Simulation summary

Crystal, Case, Theory, Remark, ALD window start temperature (temperature scan 50 to 400 °C) [°C]
thermal ALD growth of molybdenum on the Mo(321) surface from sequential pulses of Mo((CH3)3CN)2(N(CH3)2)2 and then O3, "doses: 10 Pa for 2 s then 100 Pa for 10 s, with 5 s purges", a mean-field microkinetic model on rev-vdW-DF2 (worse than guessing on published processes), "this model missed its lab check; every site acts as a step edge in the model; the model has no sink for the precursor's carbon, so any that stays limits growth; saturation is unsure, as dense layers rebuild the surface; rests on which adsorbates are assumed to crowd each other; the precursor may go on decomposing, so the real window may end far lower; the film may be impure; by-products leave only because the model's crowding weakens their binding", 375
"thermal ALD of Ru on Ru(0001) from Ru(acac)3, then O2, then CH3OH", "doses: 10 Pa for 2 s then 100 Pa for 10 s then 100 Pa for 10 s, with 5 s purges, acac: acetylacetonate", a mean-field microkinetic model on r2SCAN+rVV10//rev-vdW-DF2 (worse than guessing on published processes), "this model missed its lab check; the model has no sink for the precursor's carbon, so any that stays limits growth", 225
"ABC-type thermal ALD of Ir on Ir(111) (A = Ir(EtCp)(CO)2, B = O2, C = H2)", "doses: 10 Pa for 2 s then 100 Pa for 10 s then 100 Pa for 10 s, with 5 s purges", a mean-field microkinetic model on r2SCAN+rVV10//rev-vdW-DF2 (worse than guessing on published processes), "this model missed its lab check; the precursor already loosens a ligand as it lands; the model has no sink for the precursor's carbon, so any that stays limits growth", 300
thermal atomic layer deposition of rhodium on Rh(111) from alternating pulses of Rh(hfac)(CO)2 and O2, "doses: 10 Pa for 2 s then 100 Pa for 10 s, with 5 s purges, hfac: hexafluoroacetylacetonate", a mean-field microkinetic model on rev-vdW-DF2 (worse than guessing on published processes), "this model missed its lab check; the model has no sink for the precursor's carbon, so any that stays limits growth; rests on which adsorbates are assumed to crowd each other; the precursor may go on decomposing, so the real window may end far lower; the film may be impure", 350
"plasma-free, thermal ALD of MnP-type RhSi on its own Si-terminated (011) face (indexed with b < a < c), dosing Rh(CH2CHCH2)(CO)2 before Si2H6", "doses: 10 Pa for 2 s then 100 Pa for 10 s, with 5 s purges", a mean-field microkinetic model on rev-vdW-DF2 (worse than guessing on published processes), "this model missed its lab check; growth from the precursor alone may be false; the model has no sink for the precursor's carbon, so any that stays limits growth; the precursor may go on decomposing, so the real window may end far lower; the film may be impure; a dose's limit may be the assumed depth at some temperatures", 225
"thermal AB-cycle ALD of CoSi2 (A = CoCl2, B = Si3H8) on Si-terminated CoSi2(111)", "doses: 10 Pa for 2 s then 100 Pa for 10 s, with 5 s purges", a mean-field microkinetic model on r2SCAN+rVV10//rev-vdW-DF2 (worse than guessing on published processes), "this model missed its lab check; growth from the precursor alone may be false; some by-products' volatility is assumed; saturation is unsure, as dense layers rebuild the surface; the window has gaps; a dose's limit may be the assumed depth at some temperatures", 225